DFT results

Ca₂Ag₆P₅ in I4/mmm | r²SCAN | average volume of calcium atoms by Bader partitioning 14.1 Å3 | average volume of silver atoms by Bader partitioning 18.8 Å3 | average volume of phosphorus atoms by Bader partitioning 21.1 Å3